Calculated properties

With B3PW91, we obtain for CaZnSi₂N₄ in I4̄ a calculated minimum direct band gap of 4.838 eV.
With DFT (r2SCAN), we obtain for ScKTe2 in P-421m an electron effective mass of 0.59 m0.
With rev-vdW-DF2, we obtain for K₃AuI₂ in I4/mmm (remark: without LO-TO splitting) a highest phonon wavenumber at q = 0 (without LO–TO splitting) of 122 cm⁻¹.
With DFT-PBEsol, we obtain for Fr₆S₂IBr in P6̄m2 a lowest Γ-point phonon frequency excluding acoustic modes (imaginary reported as negative) of -26.26 cm⁻¹, a mean high-frequency relative permittivity of 3.579 and a polarization-averaged long-wavelength refractive index of 1.892.
With DFT (r2SCAN), we obtain for InGa5B2N8 in R3m an electron effective mass of 0.28 m0.
Calculations on Sr2AgAuPd2Si4 in C222 with rev-vdW-DF2 (remark: doubtful: it includes the strain energy of another functional's geometry) yield a ΔEf of -0.57 eV per atom.
With hybrid DFT (HSE06), we obtain for AuInSe₄ in C2/m (remark: doubtful: it relaxed to a cell whose proportions differ from the given one's by over 8%; without LO-TO splitting) a highest phonon wavenumber at q = 0 (without LO–TO splitting) of 233 cm⁻¹.
With PET-MAD-S 1.6 (machine-learned potential), we obtain for AgPt₂Zn₂Ga₂ in R3̄m (remark: without LO-TO splitting) a highest phonon wavenumber at q = 0 (without LO–TO splitting) of 208 cm⁻¹.
With DFT (r2SCAN), we obtain for InGa₄Al₃Sb₈ in R3m a lowest Γ-point phonon frequency excluding acoustic modes (imaginary reported as negative) of 23.88 cm⁻¹, a κl,avg (300 K) of 17.38 W/m-K, an in-plane (⊥ c) lattice thermal conductivity at 300 K of 20.28 W/m-K, a lattice thermal conductivity κL along c at 300 K of 11.58 W/m-K and an isotopically pure lattice thermal conductivity κ_pure at 300 K, averaged over x, y and z of 17.69 W/m-K.
With SevenNet-l3i5 (machine-learned potential), we obtain for MgLaCu2Ge2 in P-3m1 a GH of 29.33 GPa, a modulus of elasticity (Hill average) of 78.42 GPa, a C11 of 133.8 GPa, a C12 of 60.82 GPa, a C13 of 55.89 GPa and a C33 of 112.4 GPa.
Calculations on Zr₄Si₂CN in P3̄m1 with PET-OMat-S (machine-learned potential) yield a volume of 15.9 Å^3/atom.
With DFT (r2SCAN), we obtain for CdMgSTe in Pmm2 (ε_biax = -2.25% in the (100) plane, all other strains zero) a ΔE vs. the undeformed cell of 10.31 meV per atom and an avg. in-plane stress (+ = tension) of -2.660 GPa.
With MS-B86bl, we obtain for Ag₃Al₅ in P4mm a volume of 16.4 Å^3/atom.
Calculations on AlSc4Zr in P4/mmm with DFT (r2SCAN) yield a ΔEf of -0.16 eV per atom.
With hybrid DFT (HSE06), we obtain for Al4AsSb3 in P-4m2 (+2% uniaxial strain along [100], other dimensions held) a calculated band gap of 1.45 eV.
Experiment gives unstrained ZnS (phase not stated) a band gap of 3.6 eV (300 K). With hybrid DFT (HSE06), we obtain for ZnS in P3m1 (biaxially strained by -1% in the (101̄0) plane) a calculated band gap of 3.36 eV.
Calculations on ordered Sn₀.₇₅Si₀.₂₅O₂ in C2 with vdW-DF2 yield a ΔEf of -1.77 eV per atom.
With hybrid DFT (HSE06), we obtain for Ta₅Ru in Cmmm a volume of 17.1 Å^3/atom.
Calculations on LaYSe₄ in C2/m with PET-OMAD-S+D3(BJ) (machine-learned potential) yield a volume of 26.3 Å^3/atom.
With r2SCAN+D3(BJ), we obtain for In₂Ga₂TeS₅ in Cm a directionally averaged hole effective mass (harmonic mean) of 0.482 m0, a largest normal-mode wavenumber at the simulation cell's Brillouin-zone center of 392.3 cm⁻¹ and an energy of mixing ΔE_mix (reference states: InGaTe₃ and InGaS₃, both in space group Cmc21) of 14.15 meV per atom.
Calculations on Ru₂Ir₂Co in Immm with PET-OMat-S (machine-learned potential) yield a bulk modulus K of 277 GPa.
With DFT-PBEsol, we obtain for Rb₂BaSrSb₂ in P4̄m2 a C13 of 12.45 GPa, a C33 of 35.92 GPa, a C44 of 6.88 GPa, an isotropic Poisson ratio (VRH) of 0.315, a longitudinal wave speed cL in a polycrystal of 2.862 km/s and a polycrystalline transverse sound velocity of 1.487 km/s.
Calculations on ordered Mg₀.₆Zn₀.₄Se in I4̄m2 with HISS yield a calculated band gap of 3.44 eV.
Calculations on In₂GaAl₃Sb₆ in C222 with DFT (r2SCAN) yield a volume of 31.1 Å^3/atom.